Crystal & Case & Method & ⁶⁹Ga quadrupolar coupling constant CQ [MHz] & Spin-up minus spin-down electron count in the atom's Voronoi cell [electrons] \\
\hline
wurtzite gallium nitride & gallium-site magnesium neighboring gallium-site beryllium (Mg(Ga)–Be(Ga)), charge -1, spin 1/2, about C1 symmetry, nucleus: Ga with 4 N at 1.94 to 1.96 Å, 1.96 Å from the atom with the most spin & DD-PBE0 on HSE06 geometries & 6.66 & -0.006 \\